Within r²SCAN, a Ga atom (bonded to 4 O; 3.62 Å from the defect) at interstitial H (charge -1; as H on metal; nearest metals In at 1.9 Å, In at 1.9 Å, Ga at 2.8 Å, Ga at 2.8 Å and Zn at 3.2 Å) in amorphous InGaZnO₄ (remark: such values missed their lab check; a learned potential made the glass; usually not the lowest form at this charge; includes a lasting rearrangement of the glass) is found to have a NQCC C_Q for Ga-71 of -14.3 MHz and an EFG asymmetry parameter η of 0.30.